Calculations on Ta4Si3 (space group Pnma) with r2SCAN meta-GGA yield a density ρ of 12.31 g/cm³, a signed distance to the hull of all other phases (positive above) of 91 meV/atom, an E_coh of 7.09 eV/atom and a DOS at the Fermi level of 0.52 per eV per atom.
With r2SCAN meta-GGA, we obtain for KSmAg₆Sc₃NbO₁₂ (space group P312) a density ρ of 5.74 g/cm³.
Calculations on Sr₄SnRuO₈ (space group P4/mmm) with r2SCAN meta-GGA yield a density ρ of 5.80 g/cm³, a signed distance to the hull of all other phases (positive above) of 15 meV/atom, an E_coh of 5.30 eV/atom and a DOS at the Fermi level of 0.18 per eV per atom.
With r2SCAN meta-GGA, we obtain for Mg₂Rh₂O₅ (space group Cmcm) a density ρ of 6.21 g/cm³ and an E_coh of 4.91 eV/atom.
With r²SCAN+rVV10, we obtain for Sc₂SnO₄ (space group C2/c) a density ρ of 4.53 g/cm³, a signed distance to the hull of all other phases (positive above) of 63 meV/atom and an E_coh of 6.48 eV/atom.
Calculations on triberyllium diphosphide (space group Pn3̄m) with r²SCAN+rVV10 yield a density ρ of 2.27 g/cm³ and an E_coh of 3.89 eV/atom. Experimentally, Be3P2 (cubic, anti-Mn2O3 type, Ia-3) has a density of 2.25 g/cm³ (298 K).
Calculations on Ga₂TiO₂ (space group C222₁) with r2SCAN meta-GGA yield a density ρ of 5.05 g/cm³, a signed distance to the hull of all other phases (positive above) of 180 meV/atom, an E_coh of 5.02 eV/atom and a DOS at the Fermi level of 0.15 per eV per atom.
Calculations on Sc₃BSe₆ (space group P1) with r²SCAN+rVV10 yield a density ρ of 4.56 g/cm³, a signed distance to the hull of all other phases (positive above) of 35 meV/atom, an E_coh of 5.01 eV/atom and a DOS at the Fermi level of 0.14 per eV per atom.
Calculations on LiGeO₂ (space group Pccn) with r2SCAN meta-GGA yield a density ρ of 3.71 g/cm³ and an E_coh of 4.67 eV/atom.
With r2SCAN meta-GGA, we obtain for SrCa₂C₃O (space group Pnma) a density ρ of 3.34 g/cm³, a signed distance to the hull of all other phases (positive above) of 89 meV/atom and an E_coh of 5.51 eV/atom.
With DFT (PBEsol), we obtain for NiPd₅Tl₂H₂ (space group P4/mmm) a density ρ of 12.84 g/cm³, a signed distance to the hull of all other phases (positive above) of 31 meV/atom and a DOS at the Fermi level of 0.11 per eV per atom.
Calculations on alpha-germanium(II) telluride with r²SCAN+rVV10 yield a density ρ of 6.12 g/cm³ and an E_coh of 3.33 eV/atom. Experimentally, it has a density of 6.14 g/cm³ and a cohesive energy of 589 kJ/mol (heats of formation).
Calculations on Rb₃SeS₂ (space group P321) with r²SCAN+rVV10 yield a density ρ of 3.14 g/cm³, a signed distance to the hull of all other phases (positive above) of 11 meV/atom and an E_coh of 2.99 eV/atom.
Calculations on W₃O₅ (space group P3̄m1) with r2SCAN meta-GGA yield a density ρ of 10.53 g/cm³, a signed distance to the hull of all other phases (positive above) of 103 meV/atom and an E_coh of 6.63 eV/atom.
Calculations on NiP2Se7 (space group C2/c) with r²SCAN+rVV10 yield a density ρ of 3.72 g/cm³ and an E_coh of 3.13 eV/atom.
With r2SCAN meta-GGA, we obtain for Bi₄Se₅ (space group P3̄m1) a density ρ of 7.39 g/cm³, a signed distance to the hull of all other phases (positive above) of 3 meV/atom, an E_coh of 2.81 eV/atom and a DOS at the Fermi level of 0.03 per eV per atom.
Calculations on Mg₃FeRu₃Sb₂TeO₂₀ (space group Cmm2) with r2SCAN meta-GGA yield a density ρ of 5.74 g/cm³, a signed distance to the hull of all other phases (positive above) of 34 meV/atom and an E_coh of 4.73 eV/atom.
With r2SCAN meta-GGA, we obtain for MnFe2Pd (space group P4/mmm) a density ρ of 8.45 g/cm³, a signed distance to the hull of all other phases (positive above) of 176 meV/atom, an E_coh of 4.26 eV/atom and a DOS at the Fermi level of 0.42 per eV per atom.
Calculations on VPdCuP₂ (space group Pnma) with r²SCAN+rVV10 yield a density ρ of 6.95 g/cm³, a signed distance to the hull of all other phases (positive above) of 33 meV/atom, an E_coh of 4.66 eV/atom and a DOS at the Fermi level of 0.47 per eV per atom.
With r²SCAN+rVV10, we obtain for Sc₂SbTe₃ (space group Cm) a density ρ of 5.53 g/cm³, a signed distance to the hull of all other phases (positive above) of 24 meV/atom, an E_coh of 4.30 eV/atom and a DOS at the Fermi level of 0.16 per eV per atom.
With r²SCAN+rVV10, we obtain for SiTeSe (space group P2₁/c) a density ρ of 4.10 g/cm³ and an E_coh of 3.62 eV/atom.
With r²SCAN+rVV10, we obtain for Na₂SeI₆ (space group Fddd) a density ρ of 4.35 g/cm³, a signed distance to the hull of all other phases (positive above) of 59 meV/atom and an E_coh of 2.12 eV/atom.
With r²SCAN+rVV10, we obtain for 2H-tungsten(IV) selenide a density ρ of 9.15 g/cm³, a signed distance to the hull of all other phases (positive above) of -614 meV/atom and an E_coh of 5.21 eV/atom. In the lab, it shows a density of 9.2 g/cm³ (hexagonal, 298 K) and a cohesive energy of 5.13 eV per atom (heats of formation).
Calculations on SrSnC (space group Cmmm) with r2SCAN meta-GGA yield a density ρ of 4.98 g/cm³, a signed distance to the hull of all other phases (positive above) of 575 meV/atom, an E_coh of 4.18 eV/atom and a DOS at the Fermi level of 0.14 per eV per atom.
Calculations on V₂NiSn₆ (space group I4/mcm) with r2SCAN meta-GGA yield a density ρ of 7.89 g/cm³, a signed distance to the hull of all other phases (positive above) of 86 meV/atom, an E_coh of 3.71 eV/atom and a DOS at the Fermi level of 0.36 per eV per atom.
With r2SCAN meta-GGA, we obtain for K₄LiSn₂N₃ (space group I4/mmm) a density ρ of 2.68 g/cm³, a signed distance to the hull of all other phases (positive above) of 267 meV/atom, an E_coh of 2.61 eV/atom and a DOS at the Fermi level of 0.37 per eV per atom.
With r²SCAN+rVV10, we obtain for Cd₄AlPTe₄ (space group P2₁) a density ρ of 5.44 g/cm³, a signed distance to the hull of all other phases (positive above) of 63 meV/atom and an E_coh of 2.76 eV/atom.
With r²SCAN+rVV10, we obtain for Be₂(BO₃)(NO₃) (space group P1) a density ρ of 2.18 g/cm³, a signed distance to the hull of all other phases (positive above) of -24 meV/atom and an E_coh of 5.57 eV/atom.
Calculations on Mg3O2S (space group Immm) with r²SCAN+rVV10 yield a density ρ of 3.06 g/cm³, a signed distance to the hull of all other phases (positive above) of 83 meV/atom and an E_coh of 4.87 eV/atom.
Calculations on Hf₂Fe₉Ge₄Si₂ (space group R3̄m) with r2SCAN meta-GGA yield a density ρ of 8.79 g/cm³, a signed distance to the hull of all other phases (positive above) of 30 meV/atom, an E_coh of 4.96 eV/atom and a DOS at the Fermi level of 0.40 per eV per atom.
Calculations on Mo2CoAs3 (space group R-3m) with r²SCAN+rVV10 yield a density ρ of 8.60 g/cm³, a signed distance to the hull of all other phases (positive above) of 166 meV/atom, an E_coh of 4.50 eV/atom and a DOS at the Fermi level of 0.53 per eV per atom.
With r2SCAN meta-GGA, we obtain for Zn₃CoTaN₄ (space group Pm) a density ρ of 7.09 g/cm³, a signed distance to the hull of all other phases (positive above) of 96 meV/atom, an E_coh of 4.41 eV/atom and a DOS at the Fermi level of 0.06 per eV per atom.